DFT results

| Crystal | Symmetry | System | Theory | Remark | Result |
|---|---|---|---|---|---|
| amorphous In-Ga-Zn-O (In:Ga:Zn = 4:1:1) | - | O atom (bonded to 2 In and 1 Ga; 2.92 Å from the defect) at an O vacancy with one H 4.1 Å away (charge -1; as H on metal; the missing O was bonded to 3 In and 1 Ga; the metals nearest to the vacant site are In at 1.6 Å, In at 1.7 Å, In at 2.5 Å, In at 3.3 Å and In at 3.4 Å) | r2SCAN meta-GGA | not checked against measurements; a learned potential made the glass; it may ionize in a larger cell; metals trap two of the electrons, and in HSE06 such forms are almost never as stable as charge +1; without the cell's charged background, about 0.2 eV higher per unit of positive charge; with the core hole its sign may differ | initial-state O 1s binding-energy shift (relative to its element's mean in the defect-free film) 0.20 eV; initial-state O 1s binding-energy shift (relative to the same atom without the defect) 0.10 eV |
| amorphous In-Ga-O with In:Ga = 2:1 | - | O atom (bonded to 3 In; 2.85 Å from the defect) at an O vacancy (charge 0; the missing O was bonded to 2 In and 2 Ga; nearest metals In at 1.8 Å, Ga at 1.8 Å, In at 2.1 Å, Ga at 2.3 Å and Ga at 3.7 Å) | HSE06 on r2SCAN geometries | such values missed their lab check; a learned potential made the glass | quadrupole coupling C_Q of ¹⁷O 5.24 MHz |
| Si dangling bond (backed by two O and one Si) with added O near the interface of SiO2 on Si0.75Ge0.25(110) strained to Si | - | at a depth of 1.4 Å in amorphous SiO2 from interface 1 | HISS | one site in one model; shallow levels aren't counted; a lower structure may be missing; the passivant also bonds to other atoms | stable charge across the gap of Si0.75Ge0.25 -1 e |
| elementary step CH3CH2OH(ad) → CH2CH2OH(ad) + H(ad) on acac-modified Ru(0001) (ligand density 2.5 nm⁻²) | - | 1.59 nm² cell, acac: acetylacetonate | r2SCAN+rVV10//rev-vdW-DF2 | the same calculation in rev-vdW-DF2 missed its lab check on clean surfaces' barriers; the clean surface's cell may differ in width | energy of the transition state less that on the clean surface, both relative to the gas 0.10 eV |
| bare NiSi(010), in the setting Pnma, whose b is the shortest axis | - | O atom (bonded to H and Si, and to Si of the surface) of intact adsorbed SiMe3(OH), coverage 0.89 per nm² | RPBE ΔSCF on r2SCAN+rVV10 geometries | its lab check passed, but had no case like this; the thin slab distorts; the surface is metastable, as it has a lower form | core-level O 1s binding energy (from the Fermi level, calibrated to one measured line) 533.37 eV |
| (2×1) Si(100) with one fluorine atom chemisorbed on each atom of the surface dimers | - | etch step (*Si)2(*SiF)SnF + F2(g) → (*Si)2SnF2 + *SiF2 (F2 breaking the Sn-Si dimer bond; Sn in place of the reacting Si atom), simulation cell of 1.18 nm² | HSE06-D3(BJ)//r2SCAN+rVV10 | its k-points omit Γ, so the gap may be too wide | computed gap of the thin slab with its surface states (before the step) 1.84 eV; highest occupied level of the slab (before the step, relative to vacuum) -7.20 eV; lowest unoccupied level of the slab (before the step, relative to vacuum) -5.36 eV; computed gap of the thin slab with its surface states (after the step, with any gaseous product gone) 1.85 eV; highest occupied level of the slab (after the step, with any gaseous product gone, relative to vacuum) -7.29 eV; lowest unoccupied level of the slab (after the step, with any gaseous product gone, relative to vacuum) -5.44 eV |
| MoSi2 | I4/mmm | cleavage fracture on a (001) plane decorated with Ta_Mo substitutional defects, C11b structure, 2.44 Ta per nm² or 1 per 4 primitive cells of the plane, neutral cell, cut between atomic planes 1.33 Å apart, with Si outermost on both sides, with Ta in the crystal before cleaving | r2SCAN meta-GGA | - | Bader charge of Ta 0.80 e; shortest Ta-Si distance 2.632 Å; expansion normal to the sheet 0.05 Å |
| Be/Ge co-doped rocksalt AlN with 16.7% Be and 16.7% Ge on the cation sites | - | 0 GPa, Al32Be8Ge8N48 quasirandom supercell, single configuration | r2SCAN meta-GGA | not checked against measurements | lattice constant a 4.044 Å |